Computed values

- RbPbI3 (space group Pnma): r²SCAN+rVV10 magnetic moment 0.00 μB/atom
- AsN (space group P2₁3): r²SCAN magnetic moment 0.00 μB/atom
- Fe₃Al₂Si₄ (space group Cmcm): r²SCAN magnetic moment 0.00 μB/atom
- Sr₄CuO₅ (space group Immm): HSE06 magnetic moment 0.00 μB/atom
- Sc₂Fe₉Ga₄Si₂ (space group R3̄m): r²SCAN magnetic moment 0.43 μB/atom
- Mg₃Pt₅F₂₄ (space group R3̄): r²SCAN magnetic moment 0.06 μB/atom
- FrK2As (space group P-3m1): r²SCAN magnetic moment 0.00 μB/atom
- Li3IrH6 (space group P-31m): r²SCAN magnetic moment 0.00 μB/atom
- Sr₁₀Ni₅O₁₉ (space group Immm): r²SCAN (remark: the magnetic order is undecided) magnetic moment 0.08 μB/atom
- Mg₂BeO₃ (space group Pm): r²SCAN magnetic moment 0.00 μB/atom
- CoPd4Cu3 (space group Im-3m): r²SCAN magnetic moment 0.35 μB/atom
- CaAgO2 (space group C2/m): r²SCAN magnetic moment 0.00 μB/atom
- NbMnCo (space group Imma): r²SCAN magnetic moment 0.00 μB/atom
- V₃O₄ (space group I4₁32): r²SCAN magnetic moment 0.00 μB/atom
- Ni2Sb2Se5 (space group Cm): r²SCAN+rVV10 magnetic moment 0.00 μB/atom
- PdC (space group P2₁/m): r²SCAN+rVV10 (remark: the magnetic order is undecided) magnetic moment 0.10 μB/atom